With r2SCAN, we obtain for Y6BiAs2P3 in C2/m a n(Y 4d) per atom summed over filled states of 1.9, a n(Bi 6s) per atom summed over filled states of 1.6, a Bi 6s-band center vs. E_F (occupied states) of -10.64 eV, a n(Bi 6p) per atom summed over filled states of 3.8, a Bi 6p-band center vs. E_F (occupied states) of -1.94 eV and a n(As 4s) per atom summed over filled states of 1.5.
Calculations on CeCoCl6 in P-1 with r2SCAN+U+rVV10 yield an effective mass of holes at an angle of 18° to [111] of 1.7 m0 and an effective mass of holes at 2° to the b-axis of 9.6 m0.
Calculations on Ba3Ag2In9 in Immm with r2SCAN yield a rigidity modulus of 26.1 GPa, a Young's modulus of 64.8 GPa, a Poisson's ratio (μ) of 0.24, a mass per unit volume of 6.96 g/cm^3, a bulk modulus of elasticity of 41.4 GPa and a universal anisotropy factor A_U of 0.45.
Calculations on ordered SrMg0.5Zn2.5 in Cmcm with r2SCAN yield an unscreened free-carrier plasma energy ħω_p of 3.81 eV, a lowest bare plasma energy over all polarisations of 2.99 eV, a lowest plasmon energy of 10.66 eV, a Q_LSP (−ε′/ε″) at 633 nm of 0.95, a solar absorptance at zero transmittance of 28 % and a luminous transmittance of a 10 nm thick film of 35 %.